| Crystal | Symmetry | Case | Theory | Remark | Result |
|---|---|---|---|---|---|
| O interstitial near the amorphous Al2O3/amorphous InGaZn4O7 interface | - | 0.6 Å into the amorphous InGaZn4O7 from interface 2, bonded to 1 In + 1 O + 1 Zn at charge 0, bonded to 1 Al + 2 In + 1 Zn at charge -2 | HISS | one site in one model; a metastable level in HSE06; not converged with the cell's size; the same calculation in HSE06 missed its lab check | E(-1/-2) − EV, with EV of amorphous InGaZn4O7 1.90 eV |
| an extra Ir atom in amorphous Al2O3 | - | mean over cells' lowest sites | HSE06 on r2SCAN geometries | not checked against measurements; a learned potential made the glass | E(+3/+2) - E_VBM 1.79 eV; E(+2/+1) - E_VBM 2.33 eV; E(+1/-1) - E_VBM 3.46 eV |
| an O vacancy with added 2 F near the interface of amorphous HfO2 on amorphous In3GaZn2O8 | - | 0.0 Å into the amorphous HfO2 from interface 2 | HISS | one site in one model; shallow levels aren't counted | preferred charge state for a Fermi level at the valence band top of amorphous In3GaZn2O8 2 e; thermodynamically stable charge state for EF at the a-In3GaZn2O8 CBM 0.00 e |
| H-terminated Si(111) surface, one H atop each top Si atom, after Br substitution of 0.9 H nm⁻² | - | reaction H(surface) + 1/2 Br2(g) → Br(surface) + 1/2 H2(g), 1.15 nm² cell | rev-vdW-DF2//r2SCAN+rVV10 | r2SCAN+rVV10 missed its lab check on metals | coverage-averaged reaction energy, 0 → this coverage -1.40 eV |
| Al2Ca | No. 227 | Ca lattice sites left vacant at random, 5.9 per 100 lattice sites, or 18% of the Ca sites | r2SCAN on PBEsol geometries | - | density of states at the Fermi level 0.54 states/(eV atom) |
| CHCC* fragmentation step giving CH* + C2* on a CoAl(110) slab with an Al/Co mixed termination | - | - | harmonic transition-state theory on rev-vdW-DF2 | this method missed its lab check on barriers; the program warned about an electronic state; the barrier may be too low, as DFT didn't follow the whole path | log10 of the site-normalized backward rate constant in s⁻¹ at unit coverages, 300 °C 5.3 |
| the gas-phase reaction MoOF4 + Si(OH)(CH3)(OSiH3)2 → MoO(OSi(CH3)(OSiH3)2)F3 + HF | - | second reactant: a molecular model of a silanol beside a methyl; surface modeled: a low-k organosilicate | PBE0-D3(BJ)//ωB97X-D3(BJ) (ωB97X-V for some structures) | not checked against measurements | enthalpy barrier at 298 K with respect to the free reactants on the singlet potential energy surface -2.1 kJ/mol |
| Ru | No. 194 | randomly distributed substitutional P on Ru sites, 12.0 per 100 lattice sites | PBEsol | - | density 11.7 g/cm^3; volume change relative to the perfect crystal with the same number of lattice sites (uncertainty at least 0.5 percentage points) -0.5 % |
| an isolated pair of neutral W and Pt atoms | - | lowest electronic state found, spin-unrestricted | scalar-relativistic LDA | unlike r2SCAN's | number of unpaired electrons (nα − nβ) at r = 0.6 Å 0.00; number of unpaired electrons (nα − nβ) at r = 1.4 Å 2; number of unpaired electrons (nα − nβ) at r = 2 Å 2 |
| In-Ga-Zn oxide (amorphous, 2:1:2 metal atomic ratio) | - | O atom (bonded to 2 In and 1 Ga at 1.86 to 2.12 Å), defect-free, quenched sample 2 | r2SCAN | such values missed their lab check; a learned potential made the glass | ¹⁷O quadrupolar coupling constant C_Q 4.45 MHz; quadrupolar asymmetry 0.58 |
| monoclinic HfO2 | No. 14 | N atom occupying an O lattice site neighboring an O vacancy defect, in its lowest form at each charge | DD-r2SCAN | not checked against measurements | lowest principal value of the elastic dipole tensor for q = -1, EF = E_VBM (positive = expansive) -1.5 eV; intermediate principal component of the defect elastic dipole in charge state -1, Fermi energy at the valence-band maximum, positive for a defect that expands the host 0.2 eV; maximum eigenvalue of the elastic dipole tensor Pij for q = -1 and EF = E_VBM (positive = expansive) 5.4 eV |
| one Sb atom on free-standing monolayer 1T-TiS2 with two S vacancies, one in each face and as close as they can be | - | - | r2SCAN+rVV10 | not checked against measurements; the empty opening is metastable | through-sheet diffusion barrier from where the atom lands 1.09 eV |
| bare Rh(111) | - | Cl atom (bonded to Si) of intact adsorbed SiCl2, coverage 1.01 per nm² | r2SCAN on r2SCAN+rVV10 geometries | at best metastable, as a reacted form is lower | Bader charge on Cl in the ground state -0.73 e; final-state partial charge on Cl from Bader analysis, including the charge of the core hole -0.06 e; Bader electrons gained by the adsorbate upon core-hole creation (overestimates the charge transfer) 0.81 |
| gas-phase dissociative ionization e⁻ + AlH2(OiPr) → AlH(OiPr) + H⁺ + 2 e⁻ | - | - | CCSD(T)//ωB97X-D3(BJ) | not checked against measurements | minimum energy thermochemically required for the reaction at 0 K 17.20 eV |
| gaseous (tert-butylimido)tris(diethylamido)tantalum (Ta(NtBu)(NEt2)3) | - | Ta atom (bonded to 4 N), isolated molecule | RPBE ΔSCF on r2SCAN+rVV10 geometries | its lab check passed, but lacked some of these elements; less sure for a transition metal in a compound | Ta 4f7/2 binding energy shift relative to Ta bonded to 5 Cl in gas-phase TaCl5 -4.82 eV |
| NiSi2 | No. 225 | C atoms dispersed at random in the lattice interstices, 12.1 per 100 lattice sites, atoms at rest, averaged over directions | r2SCAN + Kubo-Greenwood on PBEsol geometries | not checked against measurements; the lattice partly rebuilt itself on relaxing; a cell changed shape, which a film might not allow | electrical resistivity in the T → 0 limit 261 uOhm cm; specific residual resistivity of the defects ρ0/c 22 μΩ cm per % of sites |